- unsupported (110) slab of rutile TiO2 (space group P42/mnm) containing 6 cation layers, 2×1, no adsorbates, 1 Sr_Ti + 1 V_O / 38 Å², dopants in the outermost cation layer: r2SCAN on r2SCAN+rVV10 geometries (remark: the same calculation in r2SCAN+rVV10 missed its lab check) E_seg, energy with the dopant at the segregated site minus that with it at the film center -1.499 eV per Sr
- H_i defect in amorphous In-Y oxide, cation ratio In:Y = 5:1, mean value over the sites: HISS + transition-state theory with r2SCAN prefactors (remark: a learned potential made the glass; not checked against measurements; in r2SCAN it would probably ionise first at some sites) log₁₀ Γ (Γ in s⁻¹), minimum-barrier H hop between metal sites, charge -1, T = 100 °C 1.4, log₁₀ Γ (Γ in s⁻¹), minimum-barrier H hop between metal sites, charge -1, T = 250 °C 4.7, log₁₀ Γ (Γ in s⁻¹), minimum-barrier H hop between metal sites, charge -1, T = 400 °C 6.6
- clean (010) face of orthorhombic NiSi (Pnma, shortest axis b), surface Ni atom (bonded to 4 Si, and to O of the adsorbate; 0.1 Å above the adsorbate-free surface's top heavy atom) beside intact adsorbed Si(OEt)4, adsorbed at an areal density of 0.44/nm²: r2SCAN ΔSCF on r2SCAN+rVV10 geometries (remark: its lab check passed, but had no case like this; the thin slab distorts; the surface is metastable, as it has a lower form) binding energy offset of the nickel 2p3/2 photoemission peak from the substrate's own peak -0.84 eV, Ni 2p3/2 CLS in the initial-state approximation, relative to the substrate peak -0.85 eV, final-state contribution to the Ni 2p3/2 core-level shift relative to the substrate peak 0.01 eV
- clean (110) surface of GaAs, O atom (bonded to C and Al, and to Ga of the surface) of intact adsorbed AlMe2(OiPr), adsorbed at an areal density of 0.74/nm²: PBEsol ΔSCF on r2SCAN+rVV10 geometries (remark: its lab check passed, but had no case like this) O 1s BE (vs. E_vac of the adsorbate-free surface, one-point calibration to experiment) 536.66 eV
- oxygen interstitial close to the amorphous HfO2/amorphous InGaZnO4 interface, on the amorphous HfO2 side of interface 2 at 5.5 Å, 2 Hf + 1 O neighbours in the +2 state and 3 Hf in the -2 state, Fermi level at the valence-band maximum of amorphous InGaZnO4, isolated O2 molecules as reservoir: HSE06 (remark: one site in one model; not converged with the cell's size; not checked against measurements) ΔHf (q = -2) 4.99 eV
- a single W adatom on two layers of pseudomorphic Pd on Ru(0001): transition-state theory on PBEsol (remark: not checked against measurements; the added element's arrangement is assumed; the prefactor is assumed, and may be tenfold off) rate per path of the adatom exchange mechanism with a surface-layer atom at 25 °C 0.16 s⁻¹, rate per path of the adatom exchange mechanism with a surface-layer atom at 100 °C 110 s⁻¹, rate per path of the adatom exchange mechanism with a surface-layer atom at 250 °C 200000 s⁻¹, rate per path of the adatom exchange mechanism with a surface-layer atom at 400 °C 1.3e+07 s⁻¹
- 3C-SiC crystal (F-43m) with 1.5×10²¹ manganese atoms per cubic centimeter incorporated on 3.12% of its carbon sites, neutral dopants repeated periodically, r2SCAN lattice constants of the undoped host, site symmetry m (Cs), SOC neglected: LAK on r2SCAN geometries (remark: not checked against measurements; another form is close in energy, and other methods may prefer it; the valence band edge is ill-defined) band centre of the minority-spin Mn d states in the conduction band above the VBM 3.72 eV, lower band edge of the minority-spin Mn d states inside the conduction band, above EV 2.36 eV, upper edge of the minority-spin Mn d resonance in the conduction band relative to the VBM 5.02 eV, filling fraction of the minority-spin Mn d level resonant with the conduction band 0.0 %, share on Mn of the minority-spin Mn d level in the conduction band 43 %
- amorphous HfO2 slab bearing 6.7 OH per square nanometer of surface, band of the Hf-O stretch of OH bonded to two Hf (one mode per cell) at the reacting site before the step O-H* + O-HfCl3* → (O)2HfCl2* + HCl (earlier: HfCl4 binds at O-H and loses Cl as HCl), simulation cell of 1.2 nm²: r2SCAN+rVV10 (remark: not checked against measurements; one small patch, and a learned potential made the glass; less sure, as it couples to atoms that were held) IIR per cell (E ⊥ surface) 2.8 km/mol
- dmap adsorbed on Ni-terminated δ-Ni2Si(100) (axes b < a < c) precovered with 15.3 Si per nm², 1.05 nm² cell, dmap: 1-dimethylamino-2-propoxide: rev-vdW-DF2 q_Bader(ads) -0.81 e, Δφ on adsorption -1.14 eV, highest harmonic wavenumber of the adsorbate 3054 cm^-1
- bare Ta(110), Si atom (bonded to 2 N and 2 C) of intact adsorbed SiMe2(NMe2)2, coverage 0.81 per nm²: r2SCAN ΔSCF on r2SCAN+rVV10 geometries (remark: not checked against measurements; at best metastable, as a reacted form is lower) core-level Si 2p3/2 binding-energy shift (relative to Si bonded to 2 N and 2 C in gaseous SiMe2(NMe2)2, after adding the adsorbate-free surface's work function) 1.08 eV, initial-state part of the Si 2p3/2 shift (relative to Si bonded to 2 N and 2 C in gaseous SiMe2(NMe2)2, after adding the adsorbate-free surface's work function) 3.03 eV, final-state (screening) part of the Si 2p3/2 shift (relative to Si bonded to 2 N and 2 C in gaseous SiMe2(NMe2)2, after adding the adsorbate-free surface's work function) -1.95 eV
- fifth transition state in the aqueous oxidation of the Ge-Sn bond of GeF3-SnH3 (a cluster model of GeSn) by HO2⁻, 3 further explicit waters, etchant at 1 mol/L, multistep oxidation; at this point: Ge-O forms, O-O breaks and H transfer: ωB97M-V/SMD//B3LYP-D4 (remark: probably too high, as this functional overestimates saddles with a long O-O bond) Ge–Sn(leaving group) Wiberg bond index 0.13, q_IAO(central Ge) 1.19 e, IAO charge on the leaving Sn 0.99 e, Ge-O Wiberg bond order (forming bond) 0.54
- Ga3AlP4 (P-43m), Ti on Al's site, an ordered alloy: HSE06 (remark: this method missed its lab check) highest thermodynamically stable charge state 1 e, q_min (lowest stable charge state) -1 e
- wurtzite aluminum nitride (P6_3mc), complex formed by carbon incorporated on the nitrogen sublattice and an aluminum-site vacancy, total spin moment of 0 μB in the 0 charge state and 1 μB in the -1 charge state, with a metastable structure in the -1 charge state: r2SCAN (remark: it has rearranged away from the named sites; one charge is never the lowest (negative U); the same atoms are lower as another defect; such energies were too low in their lab check) vertical transition energy for radiative electron capture, initial charge state 0 0.60 eV, vertical optical transition energy for electron ionization at q = -1 2.38 eV, Eem for hole capture at q = -1 (vertical, if radiative) 2.53 eV, vertical optical ionization energy, hole to the valence band, initial charge state 0 4.31 eV
- aqueous equilibrium [WO2(C6H4O2)(OH)(H2O)]⁻ + C6H6O2 ⇌ [WO(C6H4O2)2(OH)]⁻ + 2 H2O, ligand, in any protonation state: catecholate: ωB97M-V/SMD//B3LYP-D4 with 12 explicit outer waters (remark: not checked against measurements, and ωB97M-V/SMD's mean absolute error on binding constants is 2.5 log units) log K at 25 °C -2.1, standard free energy of reaction (ΔG°_r, 25 °C) 12.1 kJ mol⁻¹
- gas-phase formation of GaF3 and C2H6 from Ga(C2H5)F2 and HF by protonolysis: r2SCAN-D4//ωB97X-D3(BJ) ΔH of reaction at 298 K -64.8 kJ mol⁻¹
- a-In–Ga–Zn–O with cation ratio In:Ga:Zn = 2:2:1, O atom (of a hydroxyl; neighbours Ga at 2.08 Å (which has 5 O), In at 2.23 Å (6 O), In at 2.33 Å (5 O); H at 0.973 Å; 0.97 Å from the defect) at interstitial H (charge +1; as a hydroxyl; nearest metals Ga at 2.5 Å, In at 2.7 Å, Ga at 2.8 Å, Zn at 2.8 Å and In at 2.9 Å), broadened by 1 eV, energy scale aligned to the experimental peak of ZnO: r2SCAN with half a core hole (remark: not checked against measurements; a learned potential made the glass) O K-edge XANES peak height (absolute cross section, peak 1 of 2) 1.15 Mb, maximum cross-section σ_max of O K-edge absorption peak 2 of 2 1.13 Mb
- cubic Cu (copper) (Fm-3m), pair of substitutional Ag and P atoms on the Cu sublattice, 108-site cell, d_pair = 2.68 Å, site-to-site distance 2.53 Å, 4 host neighbors in common: RPBE on rescaled r2SCAN geometries (remark: the same calculation in r2SCAN missed its lab check on indium's pairs in Cu and Ag) binding energy Eb (positive values indicate an attractive interaction) -0.053 eV
- reaction Ti(N(CH3)2)3(Cp)* → Ti(N(CH3)2)3* + (Cp)* on Si-terminated C54-TiSi2(111) precovered with 7.7 CH3 per nm², A = 1.82 nm²: RPBE//rev-vdW-DF2 (remark: the surface itself rearranges; an adsorbed state may be short-lived; only an estimate, as no saddle converged; the reactant is unbound in this method, so this means little) activation energy from the adsorbed reactant 2.36 eV
- amorphous Ga-Zn mixed oxide with a molar Ga-to-Zn ratio of 5:1, O atom (bonded to 3 Ga; 2.73 Å from the defect) at an O vacancy with one H 3.9 Å away (charge -1; as H on metal; the missing O was bonded to 2 Ga and 2 Zn; the metals nearest to the vacant site are Ga at 1.4 Å, Ga at 1.7 Å, Ga at 2.1 Å, Ga at 3.0 Å and Ga at 3.6 Å): LAK on r2SCAN geometries (remark: such values missed their lab check; a learned potential made the glass; metals trap two of the electrons) ¹⁷O quadrupole coupling constant (C_Q) 5.67 MHz
- wurtzite zinc(II) oxide, complex formed by scandium incorporated on the zinc sublattice and a zinc-site vacancy, in the lowest-energy configuration along its migration path: PBEsol (remark: a rival form or path lies close; not checked against measurements) V_rel (q = -1, EF = VBM) 1.1 Å^3, relaxation volume (charge state -1, electron reservoir at the CBM) -0.5 Å^3
- B diffusion along the coincidence interface of Ru(0001) with Si-terminated 3C-SiC(111), periodic interface cell with 4:3 surface cells, 30° between the lattices, SiC strain 1.4% × 1.4%: PBEsol (remark: the same calculation in r2SCAN missed its lab check; an idealized interface) E_segr vs the solute in its ground-state site in bulk Ru (<0 = bound) -1.56 eV
- OH-terminated α-cristobalite SiO2(101) with 4.9 single Si-OH groups per nm², band of the torsion of OH2 bonded to La (mixed with the rock of OH2 bonded to La; one mode per cell) at the reacting site after the step La-O-H* + Hf(NMe2)4 → La-O-Hf(NMe2)3* + HNMe2 (earlier: LaCp3 binds at O-H and loses Cp as CpH, then H2O replaces the grafted group's Cp with OH, releasing CpH (twice)), simulation cell of 1.6 nm²: rev-vdW-DF2 (remark: such values missed their lab check in r2SCAN+rVV10; other bonds also changed, which the equation doesn't show; the product may have lower forms) vibrational frequency in the harmonic approximation 503 cm^-1
- amorphous In-Ga mixed oxide with a molar In-to-Ga ratio of 1:5, Ga atom (bonded to 5 O; 3.46 Å from the defect) at an O vacancy holding one H (charge -1; as H on metal; the missing O was bonded to 1 In and 2 Ga; nearest metals Ga at 1.6 Å, Ga at 2.0 Å, In at 2.2 Å, Ga at 3.3 Å and Ga at 3.3 Å): HSE06 on r2SCAN geometries (remark: such values missed their lab check; a learned potential made the glass; metals trap two of the electrons, and in HSE06 such forms are almost never as stable as charge +1) C_Q(⁷¹Ga) -13.2 MHz
- fluorite calcium fluoride, lanthanum incorporated on the calcium sublattice, total spin moment of 1 μB in the 0 charge state and 0 μB in the -1 charge state, with a metastable structure in the -1 charge state: HSE06 (remark: from an extrapolated curve; such barriers missed their lab check, and real ones can be far lower) electron capture barrier from Marcus theory (initial charge state 0) 0.30 eV
- perovskite-type SrZrO3/BaZrO3 superlattice with (111) interfaces, alternating layers 3 and 1 cation planes thick, no external stress, P21 structure, pseudocubic setting with a ≤ b ≤ c: r2SCAN+rVV10 (remark: not checked against measurements) mean Zr polar displacement along the a axis 0.000 Å, average Zr polar off-centering along b 0.005 Å, mean polar displacement Δ_Zr along c 0.005 Å
- Si–O bond cleavage in SiF3-OSiH3 (a cluster model of SiO2) by H2O2 in aqueous solution with the reagent's O–O bond left intact, with 3 extra explicit water molecules and 1 M etchant, via an associative route: ωB97M-V/SMD//B3LYP-D4 (remark: this method missed its lab check; the change with temperature is unreliable) ΔG‡ at 80 °C (maximum rise in G from the reactants or any prior minimum) 69.6 kJ mol⁻¹, log10 of the pseudo-first-order Eyring rate constant per bond in s⁻¹ at 80 °C and 1 mol/L etchant 2.6
- the reaction Rh(acac)(cod)* → Rh(cod)* + acac* on Rh(211) precovered with 4.5 Si per nm², 1.78 nm² cell, acac: acetylacetonate, cod: 1,5-cyclooctadiene: RPBE//rev-vdW-DF2 (remark: only an estimate, as no saddle converged) activation energy from the adsorbed reactant 0.38 eV, energy of the activated complex relative to the reactant in the gas phase 0.18 eV
- a-In–Ga–Zn–O with cation ratio In:Ga:Zn = 2:1:2, Zn atom (bonded to 4 O; 3.76 Å from the defect) at interstitial H (charge -1; as H on metal; nearest metals Zn at 1.6 Å, Ga at 1.8 Å, In at 2.8 Å, In at 3.1 Å and In at 3.3 Å): HSE06 on r2SCAN geometries (remark: such values missed their lab check; a learned potential made the glass; usually not the lowest form at this charge) nuclear quadrupole coupling constant C_Q of ⁶⁷Zn 23.0 MHz
- TaI5 adsorbed on Al-terminated Al3Ta(110) precovered with 5.0 C2H5 per nm², 1.4 nm² cell: optB88-vdW//rev-vdW-DF2 (remark: the same calculation in rev-vdW-DF2 missed its lab check on clean surfaces) binding energy to the surface (negative if bound) -0.89 eV
- amorphous In-Ga-Zn oxide (In:Ga:Zn = 4:2:3), O atom (neighbours Ga at 2.04 Å (which has 5 O), Zn at 2.06 Å (4 O), In at 2.11 Å (4 O), In at 2.26 Å (6 O); 2.77 Å from the defect) at an O vacancy (charge +2; the missing O was bonded to 1 In, 1 Ga and 1 Zn; nearest metals In at 2.3 Å, Zn at 2.7 Å, Zn at 2.7 Å, Ga at 3.2 Å and Ga at 3.4 Å), 1 eV broadening, energy scale calibrated to ZnO's measured peak: r2SCAN with half a core hole (remark: such values missed their lab check; a learned potential made the glass; includes a lasting rearrangement of the glass) O K-edge XANES onset energy at σ = 0.25 Mb 530.54 eV, spectral centroid Ec of the oxygen K-edge absorption in the range 528 to 548 eV 538.71 eV, O K-edge XAS peak position (1st of 3 peaks) 534.4 eV, O K-edge absorption peak energy (2nd of 3 peaks) 541.1 eV, oxygen K-edge NEXAFS peak position (3rd peak out of 3) 543.6 eV
- InGaZnO4 (amorphous, low density, 4.75 g/cm³), O atom (neighbours Ga at 1.83 Å (which has 3 O), In at 2.03 Å (5 O), Zn at 2.10 Å (4 O); 3.14 Å from the defect) at an O vacancy (charge 0; the missing O was bonded to 1 In, 1 Ga and 1 Zn; nearest metals In at 1.6 Å, Ga at 1.7 Å, Zn at 1.8 Å, In at 3.7 Å and Zn at 4.0 Å), broadened by 1 eV, energy scale aligned to the experimental peak of ZnO: r2SCAN with half a core hole (remark: not checked against measurements; a learned potential made the glass) O K-edge XANES peak height (absolute cross section, peak 1 of 3) 0.51 Mb, maximum cross-section σ_max of O K-edge absorption peak 2 of 3 1.16 Mb, O K-edge absorption cross section at the 3rd of 3 peaks 0.87 Mb
- Si(100)-(2×1), with one F on each dimer atom, etch step Cl(g) → Cl (on its neighbour Si), with none of the surface's bonds parted (the first reaction of Cl• near the Si-Si back bond of (*Si)2SiF2; once the site has reacted with 1 F2), 1.18 nm² cell: HSE06-D3(BJ)//r2SCAN+rVV10 (remark: this method missed its lab check on barriers; a barrierless path may exist; a lower path may exist; another bond may react more easily; its electronic state is in doubt; semilocal DFT tends to lower or remove radicals' barriers; the etchant has already bound at the start; the path was followed in a higher electronic state; the saddle may be that of another motion; without the halogen atom's spin-orbit coupling) TS energy relative to separated reactants -1.03 eV